HfZrTiZn (P4mm, No. 99) by r2SCAN -> CIE 1976 lightness 79, colour parameter a* 5, b* 10, CIELAB chroma C* 11
MgNiF₅ (P2₁/c, No. 14) by r2SCAN+U -> largest local spin moment inside an integration sphere 0.91 Bohr magnetons, average spin splitting in the highest 1 eV of occupied states 0.012 eV, mean spin splitting ⟨ΔE_s⟩ of the empty bands (lowest 1 eV) 0.006 eV, energy of the most stable non-altermagnetic spin configuration with respect to the most stable altermagnetic one 0.1 meV per magnetic atom
Pd₈BiP₂ (C2/m, No. 12) by r2SCAN -> electronic DOS at the Fermi energy 0.38 per eV per atom
ScTiFe4 (F-43m) by r2SCAN with spin–orbit coupling -> orbital contribution to the Sc magnetic moment with spins oriented along the a axis -0.002 Bohr magnetons, orbital contribution to the Ti magnetic moment with spins oriented along the a axis -0.018 Bohr magnetons, orbital contribution to the Fe magnetic moment with spins oriented along the a axis 0.033 Bohr magnetons
CsLiTl₂Cl₈ (R32, No. 155) by r2SCAN+rVV10 shifted to the HSE06 gap -> refractive index at 589 nm (E ⊥ c) 1.93, refractive index n in the crystallographic c direction at λ = 589 nm 1.86
Ti₃Sn (Pm3̄m, No. 221) by r2SCAN -> rigidity modulus 48.8 GPa, elastic modulus 127 GPa, lateral contraction ratio ν 0.30, ρ 5.91 g cm⁻³, bulk modulus under hydrostatic loading 109 GPa, universal elastic anisotropy index 2.4; vs experiment: Ti3Sn (P63/mmc): density = 6 g/cm³
YCo₃B₂ (P6/mmm, No. 191) by r2SCAN -> d ln μ/d ln V of the magnetic moment μ 3.08, bulk modulus under hydrostatic loading 206 GPa
SrY3Ru (Pmma) by r2SCAN -> yttrium 4d occupation number per atom 2.0, occupied Y 4d band centre relative to E_F -1.44 eV, ruthenium 4d occupation number per atom 7.5, occupied Ru 4d band centre relative to E_F -2.28 eV
Pt₅SnP (P4/mmm, No. 123) by r2SCAN -> formation enthalpy -0.41 eV atom⁻¹
lanthanum yttrium oxide (LaYO₃) (P2₁/m, No. 11) by r2SCAN -> second-order elastic constant C46 -11.7 GPa
Mo₅O₁₂F₃ (P1, No. 1) by HSE06 -> calculated bandgap energy 0.24 eV
ZrNiPdAl₅ (I4mm, No. 107) by r2SCAN -> bulk modulus B 130 GPa